First-principles data

With ωB97M-V/SMD//B3LYP-D4, we obtain for the aqueous oxidation of the In-P bond of In(OH)2(H2O)-PH2 (a cluster model of InP) by H2O2 (4 further explicit waters, etchant at 1 mol/L, multistep oxidation) (remark: this method missed its lab check; B3LYP-D4 and ωB97M-V disagree, so the saddle may be misplaced; probably too high, as this functional overestimates saddles with a long O-O bond; the metal has fewer neighbors than in many solids, so may react far more easily than its film; the metal may hold too few waters; ωB97M-V's barriers on metals are below measured ones) a ΔG‡ at 25 °C (maximum rise in G from the reactants or any prior minimum) of 117.6 kJ/mol and a lg(k/s⁻¹) per bond from Eyring theory at 25 °C and c(etchant) = 1 mol/L of -7.8.